Calculations on Co2HfTe3 (P21/m) with r2SCAN+rVV10 yield a nearest-neighbour Co–Te distance of 2.55 angstrom and a nearest-neighbour Co–Hf distance of 2.68 angstrom.
Calculations on Sc4MnPt5 (P4/mmm) with DFT (r2SCAN) yield a nearest-neighbour Mn–Pt distance of 2.75 angstrom and a nearest-neighbour Sc–Pt distance of 2.80 angstrom.
Calculations on Cd2CoF6 (P42/mnm) with r2SCAN+U yield a nearest-neighbour Co–F distance of 2.03 angstrom and a nearest-neighbour Cd–F distance of 2.20 angstrom.
With r2SCAN+rVV10, we obtain for ordered Ba0.2Ca0.8Te (C2/m) a nearest-neighbour Ca–Te distance of 3.15 angstrom and a nearest-neighbour Ba–Te distance of 3.38 angstrom.
With DFT (r2SCAN), we obtain for TiTaNbPd (F-43m) a nearest-neighbour Ta–Nb distance of 2.78 angstrom, a nearest-neighbour Ti–Nb distance of 2.78 angstrom and a nearest-neighbour Ti–Pd distance of 2.78 angstrom.
Calculations on Rb3CePm2S6 (C2/m) with r2SCAN+rVV10 yield a nearest-neighbour Pm–S distance of 2.84 angstrom, a nearest-neighbour Ce–S distance of 2.87 angstrom and a nearest-neighbour Rb–S distance of 3.32 angstrom.
With DFT (r2SCAN), we obtain for Hf2Ti4Ga3C3 (C2/c) a nearest-neighbour Ti–C distance of 2.11 angstrom, a nearest-neighbour Hf–C distance of 2.25 angstrom and a nearest-neighbour Ti–Ga distance of 2.78 angstrom.
Calculations on NpOBr2 (Cm) with r2SCAN+rVV10 yield a nearest-neighbour Np–O distance of 2.10 angstrom and a nearest-neighbour Np–Br distance of 3.04 angstrom.
With r2SCAN+rVV10, we obtain for Ba5Al2Se8 (Cmce) a nearest-neighbour Al–Se distance of 2.35 angstrom and a nearest-neighbour Ba–Se distance of 3.11 angstrom.
With r2SCAN+rVV10, we obtain for SeS (selenium monosulfide) (P1) a S–S nearest-neighbor distance of 2.06 angstrom and a nearest-neighbour Se–S distance of 2.23 angstrom.
Calculations on MoCrNi2 (I4/mmm) with DFT (r2SCAN) yield a nearest-neighbour Mo–Cr distance of 2.55 angstrom and a Ni–Ni nearest-neighbor distance of 2.55 angstrom.
With r2SCAN+rVV10, we obtain for CaSn2F6 (P-1) a nearest-neighbour Sn–F distance of 2.06 angstrom and a nearest-neighbour Ca–F distance of 2.29 angstrom.